Calculated properties

According to SevenNet-0 (machine-learned potential), Ag8InSn3 in Imm2, orthorhombic has an incompressibility of 65 GPa.
At the hybrid DFT (HSE06) level, AgLiHgSiTe4 in I-4 shows a volume per atom of 31.0 Å^3/atom.